First-principles data

According to DLPNO-CCSD(T)/CBS//B3LYP-D4 plus ωB97M-V/SMD solvation, the aqueous cleavage of the Si-Sb bond of SiF3-SbH2 (a cluster model of antimony-doped silicon) by F⁻ (3 further explicit waters, etchant at 1 mol/L, associative path) (remark: this method missed its lab check) has a relative Gibbs energy of the pre-reactive complex (25 °C, separated reactants as zero) of 37.6 kJ/mol, a Gibbs free energy at 25 °C of adduct intermediate Int1 referenced to the infinitely separated reactants of -15.2 kJ/mol, a Gibbs free energy change ΔG on going from the separated reactants to the second TS (Si–O bond formation) at 25 °C of 7.8 kJ/mol, a relative Gibbs energy of the adduct INT2 (25 °C, separated reactants as zero) of 1.0 kJ/mol, a Gibbs free energy of TS3 (Si-Sb bond cleavage) relative to the separated reactants at 25 °C of 14.6 kJ/mol and a Gibbs free energy of intermediate 3 (bond cleaved, new group on the central atom) relative to the separated reactants at 25 °C of -6.0 kJ/mol. At the scalar-relativistic CCSD(T) level, an isolated neutral Ca–V atom pair (lowest-lying state found, central collision (b = 0), energy in the centre-of-mass frame) (remark: not checked against measurements; less sure, as one determinant describes the pair poorly) shows a closest-approach distance at 1 eV of 2.223 Å and a closest-approach distance at 3 eV of 1.824 Å. According to HSE, an N vacancy with added H near the interface of Al2SiO5 on GaN(0001) (0.8 Å into the GaN from interface 2, the N face, (000-1), of GaN against Al2SiO5) (remark: one site in one model; the passivant doesn't stay bonded at the defect; includes a wider rearrangement of the stack; its depth differs with its charge; this method missed its lab check) has a +4/+2 trap level above the GaN valence band edge of 0.59 eV and a +2/0 trap level above the GaN valence band edge of 2.40 eV. According to G0W0@ωB97X-D3(BJ)//ωB97X-D3(BJ), gaseous Ge(OMe)2 (name: dimethoxogermanium) has a vertical ionization energy from occupied level 1 (counted from the HOMO, degenerate levels as one) of 9.9 eV, a vertical ionization energy from occupied level 2 (counted from the HOMO, degenerate levels as one) of 10.4 eV, a vertical ionization energy from occupied level 3 (counted from the HOMO, degenerate levels as one) of 11.0 eV, a vertical ionization energy from occupied level 4 (counted from the HOMO, degenerate levels as one) of 11.3 eV, a vertical ionization energy from occupied level 5 (counted from the HOMO, degenerate levels as one) of 12.6 eV and a vertical ionization energy from occupied level 6 (counted from the HOMO, degenerate levels as one) of 14.6 eV. According to HSE06 ΔSCF on r2SCAN+rVV10 geometries, a surface Ge atom (bonded to 3 Ge, and to Hf of the adsorbate; 0.2 Å below the adsorbate-free surface's top heavy atom; one of 2 alike) beside intact adsorbed Hf(NMe2)4 on bare Ge(100), with buckled dimers (p(2×2)) (coverage 0.78 per nm²) (remark: its lab check passed, but had no case like this; a 3p hole stands in for the 3d one) has an E$_B$(Ge 3d5/2) (adsorbate-free surface E$_{vac}$ = 0, calibrated to one experimental line) of 33.28 eV and a Ge 3d5/2 binding energy shift relative to the substrate peak of -0.55 eV. At the r2SCAN on HSE06 geometries level, a $\mathrm{V_{O}}$-$\mathrm{Nb_{Zr}}$ pair in monoclinic zirconium(IV) oxide [P2$_1$/c] (charge +2, spin 1/2, on the O site with 3 Zr at a mean 2.09 Å, about C1 symmetry, nucleus: O with 1 Nb at 2.12 Å and 3 Zr at 2.16 to 2.30 Å, 2.12 Å from the atom with the most spin) shows an e²qQ/h for ¹⁷O of -0.64 MHz and a Voronoi atomic spin population ρ of 0.028 electrons. At the transition-state theory with Eckart tunneling on ωB97M-V//ωB97X-D3(BJ) level, the ligand redistribution In(C$_2$H$_5$)$_2$F(g) + Zn(C$_2$H$_5$)$_2$(g) → In(C$_2$H$_5$)$_3$(g) + Zn(C$_2$H$_5$)F(g) (remark: not checked against measurements; part of the path wasn't followed, so the barrier may be higher; overstated, as the saddle lies below the reactants) shows a log10 P$_{rxn}$ (per collision, T = 100 °C, high-pressure limit) of -1.6, a log10 P$_{rxn}$ (per collision, T = 200 °C, high-pressure limit) of -1.5, a log10 P$_{rxn}$ (per collision, T = 300 °C, high-pressure limit) of -1.9 and a log10 P$_{rxn}$ (per collision, T = 400 °C, high-pressure limit) of -2.6. At the TASK level, a NH-decorated O vacancy near the interface of orthorhombic Hf$_{0.5}$Zr$_{0.5}$O$_2$(100) on an amorphous Al$_2$O$_3$ layer (z = 0.7 Å into amorphous Al$_2$O$_3$, with z = 0 at interface 1) (remark: one site in one model; the same calculation in HSE06 missed its lab check) shows a (+2/+1) charge transition level above the VBM of orthorhombic Hf$_{0.5}$Zr$_{0.5}$O$_2$ of 0.61 eV and a (+1/0) charge transition level above the VBM of orthorhombic Hf$_{0.5}$Zr$_{0.5}$O$_2$ of 1.42 eV.